{"formula": "quartz (SiO₂)", "sg": "P3₂21", "case": "Mg atom occupying a Si lattice site complexed with a F atom occupying an O lattice site, charge 0, spin 1/2, about C1 symmetry, nucleus: Mg with 3 O at 1.82 to 1.99 Å and 1 F at 1.95 Å, part of the defect, 1.99 Å from the atom with the most spin", "xc": "PBEsol on HSE06 geometries", "remark": "HSE06, which gave the structure, may spread the hole too far", "²⁵Mg nuclear quadrupole coupling constant [MHz]": -21.1, "Voronoi spin population of the atom [electrons]": -0.006}
{"formula": "MgO", "sg": "Fm3̄m", "case": "O vacancy, charge +1, spin 1/2, about Oh symmetry, nucleus: Mg with 6 O at 2.09 to 2.14 Å, 2.91 Å from the atom with the most spin, mean of 24 alike", "xc": "PBEsol on HSE06 geometries", "²⁵Mg nuclear quadrupole coupling constant [MHz]": 1.02, "Voronoi spin population of the atom [electrons]": 0.001}